Calculated properties

a free-standing HfO₂ slab (parent phase: tetragonal P42/nmc, orientation: (112), cation layers: 8) (indexed with a = 3.6 Å, b = 3.6 Å, c = 5.2 Å, coverage of 2 H₂O per 36 Å² on each surface) was studied in LDA on r2SCAN+rVV10 geometries (remark: not checked against measurements; it may have no barrier to the lower form; only metastable), where its relative energy ΔE taking the bulk m-phase (P21/c) and isolated H₂O at 0 K as zero equals 153.8 meV per cation.

a substrate-free ZrO₂ film with a thickness of 8 cation layers, cut parallel to the (110) plane of the polar Pca21 crystal (polarization along c, H₂O adsorbed on both sides, 3 per side per 37 Å² surface cell) was studied in one-shot HSE06 on r2SCAN+rVV10 orbitals and geometries (remark: not checked against measurements), where its relative energy ΔE taking the bulk m-phase (P21/c) and isolated H₂O at 0 K as zero equals -14.7 meV per cation and its relative energy of the parent bulk polymorph, referenced to bulk monoclinic P21/c equals 62.4 meV per cation.

Within r2SCAN+rVV10, an isolated slab with 6 metal-atom layers built from bulk P21/c Hf₀.₅Zr₀.₅O₂ in the (100) orientation (hafnium and zirconium occupying alternate planes, 2 H₂O added to each face of the 27 Å² cell) (remark: not checked against measurements) is found to have a relative energy ΔE taking the bulk m-phase (P21/c) and isolated H₂O at 0 K as zero of -27.0 meV per cation.